DFT (r2SCAN) run on CrO8Pt3 (space group #186), at T = 600 K finished: median phonon MFP for thermal transport = 65 nm, κ-weighted median phonon speed = 2.8 km s⁻¹, median lifetime of the phonons responsible for heat conduction = 20 ps